crystal; symmetry; case; method; remark; shortest Pt–Pt distance [Å]; closest Pt···Al contact [Å]; shortest Al–Al distance [Å]
Pt₂Al₃; P3̄m1; antisite mixing between the sublattices, long-range order parameter 0.00, where 1 is ordered and 0 random; PBEsol; "the lattice partly rebuilt itself on relaxing; a cell changed shape, which a film might not allow; not fully relaxed"; 2.63; 2.36; 2.55